- CaNiO6Si2 clinopyroxene: r²SCAN+U elastic modulus c46 1.1 GPa
- Y7SiS5 (space group Cmcm): HSE06 computed band-gap energy 0.00 eV
- Sb2Ti8W (space group Immm): r2SCAN density of states at the Fermi level with spin-orbit coupling 0.64 per eV per atom
- Ba2SnSbO6 (space group Fm-3m): r2SCAN average volume per atom 14.7 Å³ per atom
- Na5Li4Ti5O14 (space group P1): r²SCAN+U Ti 3d PDOS per atom integrated over occupied states 2.0, occupied Ti 3d band centre relative to the VBM -5.29 eV, O 2p PDOS per atom integrated over occupied states 5.1, occupied O 2p band centre relative to the VBM -4.58 eV
- CaGe3Rh (space group I4mm): r2SCAN colour parameter L* 76, color coordinate a* 11, CIELAB yellow-blue coordinate b* 1, C* value in CIELAB color space 11
- Al3GaNi2 (space group P-4m2): r2SCAN (remark: metallic, and in good metals electrons carry most of the heat) bulk-to-shear modulus ratio 2.26, longitudinal acoustic velocity 6.26 km/s, shear wave velocity 3.30 km/s, mean sound velocity vm 3.69 km/s, Debye temperature 447 K, theoretical minimum κL 1.2 W/mK
- NdRbTe4 (space group P4/nbm): r²SCAN+rVV10 Rb 4p PDOS per atom integrated over occupied states 6.0, occupied Rb 4p band centre relative to the VBM -11.79 eV, Nd 5d PDOS per atom integrated over occupied states 2.0, Te 5s PDOS per atom integrated over occupied states 1.8, occupied Te 5s band centre relative to the VBM -11.31 eV, Te 5p PDOS per atom integrated over occupied states 4.4
- Ge4KPt4 (space group I422): r2SCAN unscreened free-electron (Drude) plasma energy 3.23 eV, smallest principal value of unscreened ħω_p 3.07 eV, position of the lowest plasmon resonance 11.80 eV, solar absorptance at zero transmittance 55 %, daylight transmission at 10 nm thickness 19 %, width of the energy range where the principal components of Re ε differ in sign 0.00 eV
- HoMnO3 (space group P63cm): r²SCAN+U bulk modulus K 172 GPa
- Ba4Nb3O12Ti (space group Im-3m): r²SCAN+U unscreened free-electron (Drude) plasma energy 4.01 eV, position of the lowest plasmon resonance 1.88 eV, above-plasmon transparency window width 2.49 eV, solar absorptance at zero transmittance 50 %, daylight transmission at 10 nm thickness 98 %, mean ε2 over 800–2500 nm (interband only, no Drude term) 0.57
- CsLiFeCl4 (space group P-1): r²SCAN+U+rVV10 E_hull 50 meV atom⁻¹, density 3.20 g/cc
- CaRu2GeN (space group Cmcm): r2SCAN shear modulus G 62.1 GPa, Young's modulus 165 GPa, transverse contraction ratio 0.33, density 7.08 g/cc, bulk modulus B 152 GPa, universal anisotropy index A^U 0.46
- SbTiV2 (space group Ama2): r2SCAN average Bader volume of Ti 11.4 Å3, average Bader volume of V 13.6 Å3, average Bader volume of Sb 24.7 Å3
- GeMnRh (space group P-62m): r2SCAN Re εr at 633 nm wavelength 5.6, ε2 at 633 nm 17
- Li4S8Tm3Y (space group R-3m): HSE06 (remark: 4f levels left out) computed band-gap energy 2.94 eV